{"compound": "monoclinic ordered Sc₀.₆In₀.₄N", "space_group": "C2/m", "method": "GGA-PBE", "a-axis lattice constant [Å]": 10.28, "b lattice parameter [Å]": 4.592, "length of lattice vector c [Å]": 7.244, "D_calc [g/cc]": 5.953, "average distance from each atom to its closest neighbor [Å]": 2.248, "conventional unit-cell parameter β [°]": 134.8}
{"compound": "Li2Ga2AlGe", "space_group": "P1", "system": "Zn substituting for Ga (site 3 of 4), 1 in 8", "method": "GGA-PBEsol", "a-axis lattice constant [Å]": 4.222, "b lattice parameter [Å]": 7.424, "length of lattice vector c [Å]": 7.863, "⟨d⟩ from the doped site to its 7 NNs [Å]": 2.615, "relative variation of the volume per atom [%]": -0.707}